[HSE] t-ZrO2, In atom occupying a Zr lattice site (InZr) (remark: this charge state isn't settled): displacement of In from the lattice site in charge state +1 = 0.13 Å